Calculated properties

## adsorbed CH2N on Ru(10-15)
r2SCAN+rVV10//rev-vdW-DF2 results
remark: the same calculation in rev-vdW-DF2 missed its lab check
formation energy (against CH4(g), NH3(g) and H2(g)): 0.44 eV